DFT results

crystal & case & theory & remark & result \\
\hline
polar orthorhombic (Pca21) ZrO2 & (101) film at 0% biaxial strain, single domain, axis 1 the long one and 3 along the polarization as counted from fluorite & LDA & not checked against measurements & piezoelectric tensor component e33 -1.78 C m⁻²; piezoelectric tensor component e31 -1.21 C m⁻²; piezoelectric tensor component e32 -1.72 C m⁻²; piezoelectric tensor component e15 -0.19 C m⁻²; piezoelectric tensor component e24 0.77 C m⁻² \\
(0001) surface of ruthenium carrying 6.0 Cl per nm² on the terrace & etch step *RuO + *Cl → RuOCl(g) (the Ru is an adatom, and takes Cl from the terrace), 1.01 nm² cell & r2SCAN+rVV10 & other bonds change too & q_Bader(Cl, reacting atom) at the TS -0.46 e \\
amorphous In-Ga oxide (In:Ga = 1:1) & O atom (neighbours Ga at 1.86 Å (which has 5 O), In at 2.08 Å (5 O), In at 2.13 Å (6 O), In at 2.48 Å (6 O); 2.78 Å from the defect) at an O vacancy holding two H (charge 0; as two H on metals; the missing O was bonded to 1 In and 2 Ga; nearest metals Ga at 1.8 Å, In at 2.1 Å, Ga at 2.9 Å, Ga at 3.0 Å and Ga at 3.3 Å) & HSE06 ΔSCF on r2SCAN geometries & not checked against measurements; a learned potential made the glass; includes a lasting rearrangement of the glass & O 1s BE shift vs. mean O BE of the defect-free film -0.36 eV \\
tBuOH adsorbed on bare anatase TiO2(101) & coverage 0.86 per nm², intact & HSE06-D3//r2SCAN+rVV10 & - & adsorption energy E_ads (negative = exothermic) -1.30 eV \\
amorphous HfO2 with 6.7 OH per nm² & reaction O-[C3H9Si]* + HfCl4 → O-HfCl3* + [C3H9Si]Cl at a full inhibitor layer of (dimethylamino)trimethylsilane (bound by SiMe3(NMe2) + H* → SiC3H9* + C2H7N; 2.5 per nm²), less one molecule per cell,, 1.19 nm² cell, gas at 10 Pa & transition-state theory on ωB97M-V//r2SCAN+rVV10 & not checked against measurements; one patch of a glass that a learned potential made; with estimated vibrations & log10(net TOF / s⁻¹) at 150 °C, without competing reactions -14.9; log10(net TOF / s⁻¹) at 250 °C, without competing reactions -9.6; log10(net TOF / s⁻¹) at 350 °C, without competing reactions -5.9 \\
PH3 over Mo(110) half covered by a (2×1) O adlayer in threefold hollows & coverage 0.89 per nm², intact & r2SCAN+rVV10 & not checked against measurements & adsorption energy E_ads (negative = exothermic) -1.16 eV \\
the gas-phase ion-pair formation e⁻ + TaO(OMe)3 → Ta(OMe)3⁺ + O⁻ + e⁻ & - & B2GP-PLYP-D3(BJ)//ωB97X-D3(BJ) & not checked against measurements & thermochemical threshold at 0 K 12.26 eV \\
neutral Hg atom interacting with a neutral Bi atom in vacuum & lowest electronic state found, relative to the separate atoms & scalar-relativistic MP2 & not checked against measurements; lacks spin-orbit coupling, which matters here & interaction potential at an internuclear distance of 1.2 Å 180.1 eV; interaction potential at an internuclear distance of 1.3 Å 117.9 eV; interaction potential at an internuclear distance of 1.4 Å 76.76 eV; interaction potential at an internuclear distance of 1.5 Å 50.10 eV; interaction potential at an internuclear distance of 1.6 Å 32.74 eV; interaction potential at an internuclear distance of 1.8 Å 13.92 eV \\